First-principles data

Li5NaO6 (space group R32, no. 155) by DFT (PBEsol) (remark: doubtful: the cell and its end members may not have kept one structure) → energy of mixing ΔE_mix (reference states: LiO and NaO, both in space group P-6m2) 56.09 meV/atom
LiNa5O6 (space group R32, no. 155) by MACE-MPA-0+D3(BJ) (machine-learned potential) (remark: doubtful: the cell and its end members may not have kept one structure) → energy of mixing ΔE_mix (reference states: LiO and NaO, both in space group P-6m2) 63.59 meV/atom
ordered Na0.5Li0.5O (space group P-6m2, no. 187) by r2SCAN meta-GGA → energy of mixing ΔE_mix (reference states: LiO and NaO, both in space group P-6m2) 182.2 meV/atom